Computed values

Formula & Space group & System & Theory & Remark & Result \\
\hline
SrIn5 & P6/mmm & neutral O interstitial, 36-atom cell & HISS & doubtful & D(E) averaged from about 0.4 eV below to about 0.4 eV above E_F 0.412 states/eV per atom \\
LiO8 & P-1 & - & r2SCAN+D3(BJ) & doubtful: a missing or small moment may come from starting with too little spin, or none & D(E) averaged from about 0.4 eV below to about 0.4 eV above E_F 0.296 states/eV per atom \\
MnPtCu2 & P4/mmm & - & DFT (r2SCAN) & - & D(E) averaged from about 0.4 eV below to about 0.4 eV above E_F 0.256 states/eV per atom; spin polarization around the Fermi energy -13.07 %; highest spin moment of any atom 4.171 μ_B \\
V2Pt3 & I4/mmm & Ni_Pt (next to 8 Pt and 4 V), 1 in 15 & DFT (r2SCAN) & - & D(E) averaged from about 0.4 eV below to about 0.4 eV above E_F 0.765 states/eV per atom \\
Ca3PtZn8 & R-3m & V_Ca⁰ (16-fold site), 48-atom cell & hybrid DFT (HSE06) & - & D(E) averaged from about 0.4 eV below to about 0.4 eV above E_F 0.343 states/eV per atom \\
Pt2CuGa & P4/mmm & - & r2SCAN+SOC & - & D(E) averaged from about 0.4 eV below to about 0.4 eV above E_F 0.234 states/eV per atom \\
Fe2CrO5 & C2/c & V_O⁰ (next to 1 Cr and 3 Fe), 48-atom cell & DFT (PBEsol) & - & D(E) averaged from about 0.4 eV below to about 0.4 eV above E_F 0.711 states/eV per atom; spin polarization around the Fermi energy 1.29 %; M_tot per cell 0.104 μ_B; highest spin moment of any atom 2.044 μ_B \\
Co7NiCu4 & P3m1 & - & LDA (VWN) & - & D(E) averaged from about 0.4 eV below to about 0.4 eV above E_F 0.905 states/eV per atom; spin polarization around the Fermi energy -39.54 %; highest spin moment of any atom 1.644 μ_B \\